Computed values

Within r²SCAN+rVV10, the (0001) surface of KBa6Ag3Te14 (space group P63/mcm) is found to have a surface energy of 0.5 J/m².
The (112̄0) surface of Al₃Ca (space group R3̄m, rhombohedral) was studied in r²SCAN, where its surface energy equals 0.9 J/m².
Within r²SCAN, the (01-11) surface of NH4Ga4F12 (space group P3m1) is found to have a surface energy of 0.1 J/m².
The (02-21) surface of NF3 (space group R3m) was studied in r²SCAN+rVV10, where its surface energy equals 0.1 J/m².
Within r²SCAN, the (211) surface of AuBS2 (space group I-42d) is found to have a surface energy of 0.1 J/m².
Within GGA-PBEsol, the (211) surface of Pt₅BaSi (space group P4/mmm, tetragonal) is found to have a surface energy of 0.8 J/m².
Within r²SCAN+rVV10, the (101̄1) surface of S₆As₄O₆ (space group R3̄m, rhombohedral) is found to have a surface energy of 0.2 J/m².
The (411) surface of Zn₃Ni₃Ge₄ (space group Im3̄m, cubic) (nonmagnetic calculation) was studied in r²SCAN, where its surface energy equals 1.1 J/m².
The (101) surface of PtNiS₂ (space group Pmmm, orthorhombic) (nonmagnetic calculation) was studied in r²SCAN, where its surface energy equals 0.8 J/m².
Within r²SCAN, the (111) surface of PbRa₂ (space group Fm3̄m, cubic) is found to have a surface energy of 0.3 J/m².
The (011) surface of Nb₃Cr₂AlO₁₂ (space group P2/c, monoclinic) was studied in r²SCAN, where its surface energy equals 1.3 J/m².
The (11-20) surface of Rb4Hf4Ge3O16 (space group R3m) was studied in r²SCAN, where its surface energy equals 1.0 J/m².
Within r²SCAN, the (105) surface of Ir₂LaSi₂ (space group I4/mmm, tetragonal) is found to have a surface energy of 1.6 J/m².
Within r²SCAN, the (101̄3) surface of OsTh₄CSb₂ (space group P3̄m1, trigonal) is found to have a surface energy of 1.0 J/m².
The (0001) surface of InGeS (space group P3̄m1, trigonal) was studied in r²SCAN+rVV10, where its surface energy equals 0.1 J/m².
Within r²SCAN, the (114) surface of BC2P (space group I-42d) (remark: may be polar) is found to have a surface energy of 3.1 J/m².
Within r²SCAN, the (101) surface of B19 IrMo is found to have a surface energy of 3.2 J/m².
The (210) surface of B₄P₄H₁₆F₄ (space group P2₁/m, monoclinic) was studied in r²SCAN+rVV10, where its surface energy equals 0.2 J/m².
Within r²SCAN, the (011) surface of WMg₅C₄ (space group Pmmn, orthorhombic) is found to have a surface energy of 1.5 J/m².
The (145̄0) surface of Ta₂NaRb₃Cs₂O₈ (space group R3, rhombohedral) was studied in r²SCAN (remark: perhaps lowered by a distortion), where its surface energy equals 0.3 J/m².
The (010) surface of HgSb₂ (space group Pna2₁, orthorhombic) was studied in r²SCAN, where its surface energy equals 0.2 J/m².
The (001) surface of Mo₃Bi₂Te₃ (space group C2/m, monoclinic) was studied in r²SCAN+rVV10, where its surface energy equals 0.3 J/m².
The (101̄2) surface of SnCaLi (space group P6̄m2, hexagonal) was studied in r²SCAN, where its surface energy equals 0.8 J/m².
The (11-24) surface of TaBeSi (space group P63/mmc) was studied in r²SCAN, where its surface energy equals 1.5 J/m².